Calculated properties

The (110) facet of silver ditungstate (Ag₂W₂O₇) [Fd-3m] was studied in r2SCAN meta-GGA, where its surface energy γ equals 0.8 J/m². a wurtsalt ZnZrN₂(11-20) slab was studied in r2SCAN meta-GGA, where its surface energy γ equals 1.6 J/m². The (10-12) facet of tantalum hemicarbide (Ta₂C) [P6₃/mmc] was studied in r2SCAN meta-GGA, where its surface energy γ equals 2.9 J/m². an YHfPd₆(10-10) slab [P6₃/mmc] was studied in r2SCAN meta-GGA, where its surface energy γ equals 1.8 J/m². Within r2SCAN meta-GGA, a LiSiB(21-30) slab [P-6m2] is found to have a surface energy γ of 1.0 J/m². The (201) surface of Ag2CdO(CO3) [Pmma] was studied in r2SCAN+rVV10, where its surface energy γ equals 0.6 J/m². Within r2SCAN+rVV10, a Ni₁₂In₆TaTe₁₂(010) slab [P2₁] (no spin) is found to have a surface energy γ of 0.4 J/m². The (100) facet of silver chloride (AgCl) [F-43m] was studied in r2SCAN+rVV10, where its surface energy γ equals 0.1 J/m². The (231) surface of SnSi9 [I-4] was studied in r2SCAN meta-GGA (remark: may be polar), where its surface energy γ equals 1.4 J/m². The (311) surface of VFeOsAl [F-43m] (no spin) was studied in r2SCAN meta-GGA, where its surface energy γ equals 3.6 J/m². Within r2SCAN meta-GGA, a HfZnSi(210) slab [Pnma] is found to have a surface energy γ of 1.4 J/m². Within r2SCAN+rVV10, a BaAg₂GeS₄(101) slab [I222] is found to have a surface energy γ of 0.6 J/m². Within r2SCAN meta-GGA, a Sr₆ZrO₈(100) slab [Fm-3m] is found to have a surface energy γ of 0.7 J/m². a NbMo₂O₃(102) slab [P4/mmm] was studied in DFT (PBEsol), where its surface energy γ equals 2.1 J/m². a Mg₅VO₆(131) slab [C2/m] was studied in r2SCAN+U, where its surface energy γ equals 1.1 J/m². an Y₄Hf₅N₁₀(0001) slab [R-3m] was studied in DFT (PBEsol), where its surface energy γ equals 0.5 J/m².